crystal; case; theory; remark; penetration energy of the molecule through the preadsorbed layer vs. gas phase [eV]
H2 adsorbed on Rh(211) precovered with 15.0 H per nm²; 1.07 nm² cell; r²SCAN+rVV10//rev-vdW-DF2; "the slab's lower magnetic state isn't used; a rough estimate, and no saddle"; 0.01